Computed values

Crystal & Symmetry & Method & Width of hyperbolic range [eV] & Mean interband ε2 from 800 to 2500 nm \\
\hline
monoclinic copper indium selenide CuIn$_2$Se$_4$ & C2/m, #12 & r2SCAN+rVV10 & 0.33 & 6.9 \\